First-principles data

Ni₂AgCuIn₂ in P3m1, No. 156 | GGA-PBEsol | electronic density of states near the Fermi level (within about 0.2 eV) 0.470 states/eV per atom
Ta₂V₄FeIr in Pm, No. 6 | HSE | electronic density of states near the Fermi level (within about 0.2 eV) 0.411 states/eV per atom
Ni5CuGa4 in P4/mmm | GGA-PBEsol | ΔH_f -0.4 eV/atom
Nb₃Mn in P4/nmm, No. 129 | PET-OMat-S (machine-learned potential) (remark: not the ground state) | min. optical phonon freq. at Γ (imag. as negative) 15.97 cm⁻¹